Simulation summary

Task: estimate the r2SCAN+U result for MgMo2O7 (magnesium dimolybdate) in R-3, no. 148.
Answer: energy of formation -2.2 eV/atom

Q: What does HSE06 give for KCaBiI6 in C2?
A: The calculated band gap is 3.7 eV.

Task: estimate the r2SCAN result for B1 Li1 Ni3 in Pm-3m, no. 221.
Answer: volume 11 Å³/atom

Q: What does r2SCAN+rVV10 give for Na2La2SnSe5 in Cm?
A: The calculated least direct gap is 2.07 eV.

Task: estimate the r2SCAN result for Ni2 Sc3 Si1 in Fd-3m, no. 227.
Answer: volume 16 Å³/atom

Task: estimate the HSE06 result for K1 S2 Tl1 in I4/mcm, no. 140.
Answer: volume 27 Å³/atom

Q: What does r2SCAN give for Bi1 Li11 O8 in P-3m1, no. 164?
A: The volume is 9 Å³/atom.

Task: estimate the r2SCAN result for Co3 Fe1 in P4/mmm, no. 123.
Answer: largest atomic moment 2.99 μB, magnetisation 2.23 T and size of the spin polarisation at Fermi level 69 %

Task: estimate the PBE result for TlIO3 (thallium iodate) in R3m, no. 160.
Answer: net moment 0.0 μB/atom

Q: What does r2SCAN give for Ba5 H2 O10 in C2, no. 5?
A: The volume is 16 Å³/atom.

Task: estimate the r2SCAN+rVV10 result for Cr4 O8 Pb2 Rb5 in Cm, no. 8.
Answer: density 4.43 g/cm³, energy above competing phases 76 meV/atom, cohesive energy 4.31 eV/atom and states at Fermi level 0.23 per eV per atom

Q: What does r2SCAN give for Zr2CoAl3 in P63/mmc?
A: The volume is 17 Å³/atom.

Q: What does r2SCAN give for Bi3 Ca1 La3 Te1 in P4/mmm, no. 123?
A: The volume is 36 Å³/atom.

Q: What does r2SCAN give for Lu3GeB in Pm-3m?
A: The volume is 22 Å³/atom.

Q: What does r2SCAN give for Ge1 Hf1 Ir1 in Pnma, no. 62?
A: The net moment is 0.0 μB/atom.

Task: estimate the r2SCAN+rVV10 result for TaPO2N2 in Cmcm.
Answer: volume 11 Å³/atom

Task: estimate the r2SCAN result for As1 Gd1 S1 in Pnma, no. 62.
Answer: largest atomic moment 6.99 μB, magnetisation 0.00 T, size of the spin polarisation at Fermi level 0.0 % and lead of parallel spins over the best other order -6 meV per magnetic atom

Task: estimate the r2SCAN+rVV10 result for Nb4 Si1 Te4 in Ibam, no. 72.
Answer: volume 26 Å³/atom

Task: estimate the a learned potential, which relaxed it where DFT didn't result for KPbVO4 in P-1.
Answer: volume, as a learned potential alone relaxes it 16.45 Å³ per atom, formation energy, as a learned potential alone relaxes it -2.094 eV per atom and energy above rivals, as a learned potential alone relaxes it 19 meV per atom

Task: estimate the r2SCAN result for CsLiWO4 (lithium cesium tungstate) in I-4, no. 82.
Answer: net moment 0.0 μB/atom

Q: What does r2SCAN give for Si1 Ti1 Zr1 in P-62m, no. 189?
A: The net moment is 0.0 μB/atom.

Task: estimate the r2SCAN+U result for Cr1 Mn2 O6 Sb1 in R3, no. 146.
Answer: density 5.55 g/cm³ and energy above competing phases -8 meV/atom

Task: estimate the PBE result for MgP4 (magnesium tetraphosphide) in P2_1/c, no. 14.
Answer: density 2.46 g/cm³, energy above competing phases -93 meV/atom and cohesive energy 3.42 eV/atom
As measured, it has a density of 2.56 g/cm³ (CdP4 type, powder, directly measured density).

Q: What does PBE give for Bi1 F4 K1 in I4_1/amd, no. 141?
A: The density is 5.29 g/cm³, the energy above competing phases is 6 meV/atom and the cohesive energy is 3.91 eV/atom.

Q: What does r2SCAN give for Cu1 Mn1 O3 in Pnma, no. 62?
A: The density is 5.51 g/cm³, the cohesive energy is 4.55 eV/atom and the states at Fermi level is 0.296 per eV per atom.

Task: estimate the r2SCAN result for CaAl2O4 (calcium monoaluminate) in P2_1/m, no. 11.
Answer: bulk modulus 156 GPa

Q: What does HSE06 give for NaReO4 (sodium rhenate(VII)) in Pnma, no. 62?
A: The volume is 18 Å³/atom.

Task: estimate the an optimally tuned hybrid (PBE-based, with a spin-orbit correction) result for Ge1 N2 Na2 in Ibam, no. 72.
Answer: calculated excess of the least direct gap over the band gap, by the optimally tuned hybrid 0.30 eV

Task: estimate the vdW-DF3-opt2 result for CdI2-type platinic oxide.
Answer: density 10.78 g/cm³ and energy above competing phases 52 meV/atom
In the lab, it shows a density of 10.2 g/cm³.

Q: What does PBE give for H14 K2 Zr3 in R-3m, no. 166?
A: The density is 2.63 g/cm³, the energy above competing phases is 111 meV/atom, the cohesive energy is 2.94 eV/atom and the states at Fermi level is 0.08 per eV per atom.

Task: estimate the HSE06 result for K4Zr3Sn2S10 in C2.
Answer: calculated least direct gap 1.34 eV

Task: estimate the r2SCAN+U+rVV10 result for Li5Cr2O7 in C2/c.
Answer: density 3.64 g/cm³ and energy above competing phases 29 meV/atom